ZnHg3S3Te (Pmn21) by GGA-PBEsol => average volume per atom 25.7 A^3/atom
ZnAl2SnP4 (I-42m) by GGA-PBEsol => average volume per atom 21.3 A^3/atom
LiZn2GaMg (I-4m2) by HSE => lowest Γ-point phonon frequency excluding acoustic modes (imaginary reported as negative) 65.51 1/cm
PbCdSTe (P3m1) by PBEsol+D3(BJ) => calculated minimum direct energy gap 1.052 eV